DFT results

the reaction 1/2 [RuCl2(CO)3]2(g) + H2(g) → Ru(s) + 3 CO(g) + 2 HCl(g)
functional: rev-vdW-DF2
remark: this method missed its lab check, putting depositions too far uphill
reaction energy from total electronic energies: 3.17 eV
Gibbs reaction energy at 200 °C, all gases at 1 bar each: 0.48 eV
Gibbs reaction energy at 300 °C, all gases at 1 bar each: -0.04 eV
Gibbs reaction energy at 400 °C, all gases at 1 bar each: -0.54 eV

the reaction MoBr4(g) + 4/3 NH3(g) → Mo(s) + 2/3 N2(g) + 4 HBr(g)
functional: RPBE//rev-vdW-DF2
remark: this method missed its lab check, putting depositions too far uphill
reaction energy from total electronic energies: 2.12 eV
Gibbs reaction energy at 200 °C, all gases at 1 bar each: 0.33 eV
Gibbs reaction energy at 300 °C, all gases at 1 bar each: 0.05 eV
Gibbs reaction energy at 400 °C, all gases at 1 bar each: -0.22 eV